First-principles data

Formula & Symmetry & Functional & Remark & Mixing energy relative to SrCu$_{2}$O$_{3}$ and CdCu$_{2}$O$_{3}$ in the Pmmn structure [meV atom⁻¹] \\
\hline
SrCdCu4O6 & Pmm2 & HSE06 & doubtful: the cell and its end members may not have kept one structure & 7.105 \\